Calculated properties

r²SCAN gives LaNiRhAl$_{2}$ (P4/nmm, No. 129) a unscreened plasma energy of free electrons of 3.59 eV, a least unscreened plasma energy over polarisations of 2.66 eV, a lowest plasmon of 13.54 eV, a plasmonic quality −ε1/ε2 at 633 nm of 0.08, a sunlight absorbed by an opaque piece of 39 % and a daylight through a 10 nm film of 23 %. r²SCAN gives Nb$_{6}$Zn$_{7}$ (R$\bar{3}$m, No. 166) a unscreened plasma energy of free electrons of 2.40 eV, a least unscreened plasma energy over polarisations of 2.18 eV, a lowest plasmon of 17.60 eV, a plasmonic quality −ε1/ε2 at 633 nm of 0.01, a sunlight absorbed by an opaque piece of 40 % and a daylight through a 10 nm film of 20 %. r²SCAN gives Sc$_{3}$GeN (Pm$\bar{3}$m, No. 221) a unscreened plasma energy of free electrons of 4.06 eV, a lowest plasmon of 15.15 eV, a plasmonic quality −ε1/ε2 at 633 nm of 0.14, a sunlight absorbed by an opaque piece of 52 %, a daylight through a 10 nm film of 50 % and a mean interband ε2 from 800 to 2500 nm of 18. r²SCAN+rVV10 predicts that SrCu (P6$_{3}$/mmc, No. 194) has a unscreened plasma energy of free electrons of 3.96 eV, a lowest plasmon of 5.70 eV, a plasmonic quality −ε1/ε2 at 633 nm of 1.4, a sunlight absorbed by an opaque piece of 34 %, a daylight through a 10 nm film of 56 % and a width of hyperbolic range of 0.00 eV. r²SCAN predicts that NaTl-type LiGa has a unscreened plasma energy of free electrons of 2.16 eV, a lowest plasmon of 13.65 eV, a sunlight absorbed by an opaque piece of 43 %, a daylight through a 10 nm film of 14 % and a mean interband ε2 from 800 to 2500 nm of 24. r²SCAN predicts that La$_{3}$NiPt$_{2}$Sn$_{3}$ (P$\bar{6}$2m, No. 189) has a unscreened plasma energy of free electrons of 2.43 eV, a least unscreened plasma energy over polarisations of 2.05 eV, a lowest plasmon of 13.49 eV, a sunlight absorbed by an opaque piece of 46 %, a daylight through a 10 nm film of 27 % and a width of hyperbolic range of 0.00 eV. r²SCAN predicts that La$_{2}$CuAu$_{3}$Si$_{4}$ (P$\bar{4}$m2, No. 115) has a unscreened plasma energy of free electrons of 4.27 eV, a least unscreened plasma energy over polarisations of 2.94 eV, a lowest plasmon of 13.72 eV, a sunlight absorbed by an opaque piece of 44 %, a daylight through a 10 nm film of 23 % and a width of hyperbolic range of 0.00 eV. r²SCAN gives Hf3Zr3In2 (Pmmm) a unscreened plasma energy of free electrons of 3.44 eV, a least unscreened plasma energy over polarisations of 3.29 eV, a lowest plasmon of 14.83 eV, a plasmonic quality −ε1/ε2 at 633 nm of 0.26, a sunlight absorbed by an opaque piece of 38 % and a daylight through a 10 nm film of 24 %. r²SCAN predicts that YPtAl3 (I4mm) has a unscreened plasma energy of free electrons of 5.11 eV, a lowest plasmon of 15.24 eV, a plasmonic quality −ε1/ε2 at 633 nm of 0.14, a sunlight absorbed by an opaque piece of 39 %, a daylight through a 10 nm film of 24 % and a width of hyperbolic range of 0.00 eV. r²SCAN predicts that VMoRh$_{6}$ (P$\bar{6}$m2, No. 187) has a unscreened plasma energy of free electrons of 4.77 eV, a lowest plasmon of 9.91 eV, a sunlight absorbed by an opaque piece of 31 %, a daylight through a 10 nm film of 5 %, a width of hyperbolic range of 0.00 eV and a mean interband ε2 from 800 to 2500 nm of 52. r²SCAN predicts that ordered NiGa$_{0.25}$Al$_{0.75}$ (R3, No. 146) has a unscreened plasma energy of free electrons of 2.91 eV, a lowest plasmon of 18.43 eV, a sunlight absorbed by an opaque piece of 45 %, a daylight through a 10 nm film of 22 %, a width of hyperbolic range of 0.00 eV and a mean interband ε2 from 800 to 2500 nm of 39. r²SCAN predicts that Mg$_{3}$Ir (P6$_{3}$/mmc, No. 194) has a unscreened plasma energy of free electrons of 4.93 eV, a least unscreened plasma energy over polarisations of 4.83 eV, a lowest plasmon of 13.94 eV, a plasmonic quality −ε1/ε2 at 633 nm of 0.16, a sunlight absorbed by an opaque piece of 36 % and a daylight through a 10 nm film of 26 %. r²SCAN gives Co$_{3}$ZnAl$_{4}$ (P4/mmm, No. 123) a unscreened plasma energy of free electrons of 3.76 eV, a least unscreened plasma energy over polarisations of 1.96 eV, a lowest plasmon of 19.06 eV, a sunlight absorbed by an opaque piece of 42 %, a daylight through a 10 nm film of 22 % and a width of hyperbolic range of 0.00 eV. r²SCAN predicts that ScTiIrGa (P4mm, No. 99) has a unscreened plasma energy of free electrons of 3.49 eV, a least unscreened plasma energy over polarisations of 3.32 eV, a lowest plasmon of 14.86 eV, a sunlight absorbed by an opaque piece of 45 %, a daylight through a 10 nm film of 21 % and a width of hyperbolic range of 0.00 eV. r²SCAN predicts that LaAg$_{5}$Ga$_{2}$ (Immm, No. 71) has a unscreened plasma energy of free electrons of 4.89 eV, a least unscreened plasma energy over polarisations of 4.48 eV, a lowest plasmon of 10.08 eV, a plasmonic quality −ε1/ε2 at 633 nm of 1.0, a sunlight absorbed by an opaque piece of 31 % and a daylight through a 10 nm film of 35 %. r²SCAN predicts that Cu$_{4}$Au$_{3}$Al (Immm, No. 71) has a unscreened plasma energy of free electrons of 6.54 eV, a least unscreened plasma energy over polarisations of 5.60 eV, a plasmonic quality −ε1/ε2 at 633 nm of 2.0, a sunlight absorbed by an opaque piece of 23 %, a daylight through a 10 nm film of 44 % and a width of hyperbolic range of 0.00 eV. r²SCAN predicts that MgZrInAl (Pmmm, No. 47) has a unscreened plasma energy of free electrons of 4.85 eV, a least unscreened plasma energy over polarisations of 4.46 eV, a lowest plasmon of 14.03 eV, a sunlight absorbed by an opaque piece of 46 %, a daylight through a 10 nm film of 21 % and a width of hyperbolic range of 0.00 eV. r²SCAN predicts that CaAgGa$_{6}$ (P4/mmm, No. 123) has a unscreened plasma energy of free electrons of 5.57 eV, a least unscreened plasma energy over polarisations of 3.71 eV, a lowest plasmon of 13.04 eV, a plasmonic quality −ε1/ε2 at 633 nm of 0.28, a sunlight absorbed by an opaque piece of 32 % and a daylight through a 10 nm film of 20 %. r²SCAN predicts that YFe$_{6}$Si$_{6}$ (P6/mmm, No. 191) has a unscreened plasma energy of free electrons of 2.14 eV, a least unscreened plasma energy over polarisations of 1.79 eV, a lowest plasmon of 19.43 eV, a sunlight absorbed by an opaque piece of 47 %, a daylight through a 10 nm film of 24 % and a width of hyperbolic range of 0.00 eV. r²SCAN predicts that YCu$_{2}$Zn$_{10}$ (Fmmm, No. 69) has a unscreened plasma energy of free electrons of 5.47 eV, a least unscreened plasma energy over polarisations of 4.95 eV, a lowest plasmon of 12.54 eV, a plasmonic quality −ε1/ε2 at 633 nm of 0.29, a sunlight absorbed by an opaque piece of 31 % and a daylight through a 10 nm film of 19 %. r²SCAN predicts that La2NCl (R-3m) has a unscreened plasma energy of free electrons of 2.57 eV, a least unscreened plasma energy over polarisations of 0.87 eV, a lowest plasmon of 2.59 eV, a width of clear window above plasmon of 0.00 eV, a plasmonic quality −ε1/ε2 at 633 nm of 1.0 and a sunlight absorbed by an opaque piece of 47 %. r²SCAN predicts that La$_{2}$Au$_{3}$Ga$_{4}$Al (P$\bar{4}$m2, No. 115) has a unscreened plasma energy of free electrons of 4.72 eV, a least unscreened plasma energy over polarisations of 3.53 eV, a lowest plasmon of 13.19 eV, a plasmonic quality −ε1/ε2 at 633 nm of 0.06, a sunlight absorbed by an opaque piece of 41 % and a daylight through a 10 nm film of 26 %. r²SCAN predicts that HfZrCoNi (F$\bar{4}$3m, No. 216) has a unscreened plasma energy of free electrons of 4.40 eV, a lowest plasmon of 16.55 eV, a sunlight absorbed by an opaque piece of 44 %, a daylight through a 10 nm film of 30 % and a mean interband ε2 from 800 to 2500 nm of 33. r²SCAN gives TiCoRuZn (P4mm, No. 99) a unscreened plasma energy of free electrons of 2.98 eV, a least unscreened plasma energy over polarisations of 1.56 eV, a lowest plasmon of 13.62 eV, a sunlight absorbed by an opaque piece of 44 %, a daylight through a 10 nm film of 18 % and a width of hyperbolic range of 0.00 eV. r²SCAN gives Ba2Pt (Fm-3m) a unscreened plasma energy of free electrons of 3.42 eV, a lowest plasmon of 2.31 eV, a width of clear window above plasmon of 0.00 eV, a plasmonic quality −ε1/ε2 at 633 nm of 1.1, a sunlight absorbed by an opaque piece of 48 % and a daylight through a 10 nm film of 78 %. r²SCAN predicts that ScZnGaSi (Pmmm, No. 47) has a unscreened plasma energy of free electrons of 6.80 eV, a least unscreened plasma energy over polarisations of 6.61 eV, a lowest plasmon of 15.42 eV, a plasmonic quality −ε1/ε2 at 633 nm of 0.12, a sunlight absorbed by an opaque piece of 34 % and a daylight through a 10 nm film of 13 %. r²SCAN predicts that Zr$_{6}$WIr$_{5}$ (Immm, No. 71) has a unscreened plasma energy of free electrons of 4.27 eV, a least unscreened plasma energy over polarisations of 3.96 eV, a lowest plasmon of 12.05 eV, a plasmonic quality −ε1/ε2 at 633 nm of 0.06, a sunlight absorbed by an opaque piece of 40 % and a daylight through a 10 nm film of 22 %. r²SCAN gives Sc$_{2}$FeAu (P4/mmm, No. 123) a unscreened plasma energy of free electrons of 5.62 eV, a least unscreened plasma energy over polarisations of 4.96 eV, a lowest plasmon of 12.66 eV, a plasmonic quality −ε1/ε2 at 633 nm of 0.13, a sunlight absorbed by an opaque piece of 43 % and a daylight through a 10 nm film of 34 %. r²SCAN gives Ca$_{3}$Ga$_{2}$Si$_{3}$ (Cmcm, No. 63) a unscreened plasma energy of free electrons of 2.87 eV, a least unscreened plasma energy over polarisations of 2.15 eV, a lowest plasmon of 13.76 eV, a sunlight absorbed by an opaque piece of 53 %, a daylight through a 10 nm film of 29 % and a width of hyperbolic range of 0.00 eV. r²SCAN gives RhPt4Cu4 (I4/mmm) a unscreened plasma energy of free electrons of 5.11 eV, a least unscreened plasma energy over polarisations of 4.69 eV, a plasmonic quality −ε1/ε2 at 633 nm of 0.97, a sunlight absorbed by an opaque piece of 26 %, a daylight through a 10 nm film of 26 % and a width of hyperbolic range of 0.00 eV. r²SCAN predicts that SrLa$_{2}$Zn$_{9}$ (R$\bar{3}$m, No. 166) has a unscreened plasma energy of free electrons of 4.35 eV, a lowest plasmon of 11.70 eV, a plasmonic quality −ε1/ε2 at 633 nm of 0.40, a sunlight absorbed by an opaque piece of 31 %, a daylight through a 10 nm film of 21 % and a width of hyperbolic range of 0.00 eV. r²SCAN predicts that Fe$_{2}$Rh (I4/mmm, No. 139) has a unscreened plasma energy of free electrons of 6.08 eV, a lowest plasmon of 8.74 eV, a sunlight absorbed by an opaque piece of 39 %, a daylight through a 10 nm film of 19 %, a width of hyperbolic range of 0.00 eV and a mean interband ε2 from 800 to 2500 nm of 22.